Computed values

## Y$_2$Pt$_3$CuGa$_4$ (space group P-4m2, tetragonal)
DFT (r2SCAN) results
bulk modulus: 131 GPa

## K(O2)4 (space group P1)
r²SCAN+rVV10 results
mean electron effective mass: 3.70 electron masses

## Bi$_6$Ti$_3$TeO$_{18}$ (space group P1, triclinic)
DFT (r2SCAN) results
electrons per atom (filled shells, Bi 6s): 1.8
band centre from the valence band top (filled shells, Bi 6s): -7.95 eV
electrons per atom (filled shells, Bi 6p): 1.3
band centre from the valence band top (filled shells, Bi 6p): -3.49 eV
electrons per atom (filled shells, Ti 3d): 2.0
band centre from the valence band top (filled shells, Ti 3d): -3.02 eV

## BaZnSiS$_4$ (space group Fdd2, orthorhombic)
r²SCAN+rVV10 results
gap slope with pressure: 7.0 meV/GPa
calculated gap slope with log volume: -0.29 eV
calculated least direct gap slope with log volume: -0.02 eV
hydrostatic bulk modulus: 41.6 GPa

## C$_8$H$_{10}$CuNS (space group R3, rhombohedral)
r²SCAN+rVV10 results
nearest neighbours (H–C): 1.08 Å
nearest neighbours (C–C): 1.39 Å
nearest neighbours (N–C): 1.46 Å
nearest neighbours (C–S): 1.77 Å
nearest neighbours (N–Cu): 2.14 Å

## F6NaTcTl (space group P-31c, no. 163)
hybrid DFT (HSE06) results
calculated least direct gap: 4.32 eV

## K2Ni(CO3)2 (space group R-3m)
r²SCAN+U results
net magnetic moment: 0.00 μB per atom

## Ba$_7$SbSe$_5$ (space group Cmcm, orthorhombic)
r²SCAN+rVV10 results
formation energy: -2.07 eV per atom

## Tl2PaCl6 (space group P21/c)
r²SCAN+rVV10 results
net magnetic moment: 0.00 μB per atom

## MgNbRuAl (space group F-43m, cubic)
DFT (r2SCAN) results
elastic constant (C11): 221 GPa
elastic constant (C12): 136 GPa
elastic constant (C44): 109 GPa

## Hg2SnSiP4 (space group I-4)
r²SCAN with spin–orbit coupling results
valence split off energy: 0.094 eV
valence spin splitting: 0.00 meV
valence spin splitting coefficient α: 0.11 eV Å
conduction spin splitting: 0.00 meV
conduction spin splitting coefficient α: 0.13 eV Å

## Tl$_3$HoSb$_2$Se$_6$ (space group C2/m, monoclinic)
r²SCAN+rVV10 shifted to the HSE06 gap results
refractive index at 589 nm (at 34° from a): 4.94
refractive index at 589 nm (at 17° from c): 4.97
refractive index at 589 nm (along b): 5.04